Simulation summary

crystal & symmetry & case & method & result \\
\hline
Ca12Mg2Cu5 & Imm2 & - & r2SCAN meta-GGA & net magnetic moment μ 0.00 μ_B/atom \\
orthorhombic ZrCo$_{3}$Si$_{6}$ & No. 63 & NM calculation & DFT (PBE) & volumetric mass density 5.33 g/cm^3; crystal binding energy relative to isolated atoms 5.42 eV atom⁻¹; N(E$_{F}$) 0.38 per eV per atom \\
tetragonal Sr$_{2}$AgFeO$_{6}$ & No. 87 & - & r2SCAN+U & largest site-resolved magnetic moment 3.14 μB; magnetisation μ$_{0M}$ 0.00 T; absolute spin polarisation at the Fermi level 0.0 %; magnetic energy difference ΔE = E$_{other}$ − E$_{FM}$ (lowest-energy other order) -36 meV per magnetic atom \\
low-temperature phase MnBi & P63/mmc & transition: Curie & PBE linear response, mean field & MFA Curie temperature from linear-response J$_{ij}$ 778 K \\